formula; symmetry; case; functional; remark; result
Nb2Mo5; C2/m; -1.5% biaxial strain in the (001) plane; r2SCAN; -; volume per atom 15.9 Å³/atom
MgNiGaO4; Imma, orthorhombic; -0.5% isotropic strain within the (100) plane; BEEF-vdW; -; magnetic moment per atom 0.14 μB per atom
IrAlCl6; C2/m, monoclinic; -; HSE06; -; calculated min. direct gap 3.709 eV
La4AsTe7; P-4m2, tetragonal; -; SevenNet-0 (machine-learned potential); without LO-TO splitting; ω_max(Γ) 129 cm-1
Ag2ZnSiSe2Te2; C2; -; HSE06; -; calculated min. direct gap 1.218 eV
La3In2Ga; P-3m1, trigonal; +1.6% isotropic strain within the (11-20) plane; r2SCAN; -; ε⊥ (normal to the (11-20) plane) -0.980 %
Mg2Zn3Te5; Imm2; -; PBEsol; -; E_f -0.55 eV atom⁻¹
Ti6AlGa2N3; C2/m; -; r2SCAN; -; volume per atom 13.0 Å³/atom
CsGeI2Br; Pmmm, orthorhombic; -; PBEsol; -; E_f -1.07 eV atom⁻¹
Ti4Ir2Si3Ge; Immm, orthorhombic; -; HSE12+SOC; -; calculated bandgap 0.00 eV
FeGe2; P42/mnm, tetragonal; -; rSCAN; doubtful: the gap is so narrow that the bands may be inverted; hole effective mass mh* harmonically averaged over directions 0.215 m0
CuS2; R-3m, rhombohedral; -; rev-vdW-DF2; -; "average DOS within approximately ±0.2 eV of the Fermi level 0.622 states/eV per atom; mean Fermi speed 5.389 10⁵ m/s"